First-principles data

Calculations on monoclinic InSb3STe2Se3 (Cm) with HISS+SOC (remark: doubtful: it includes the strain energy of another functional's geometry) yield a ΔH_mix relative to InSb3STe5 (Cm) and InSb3SSe5 (Cm) of 0.132 meV atom⁻¹.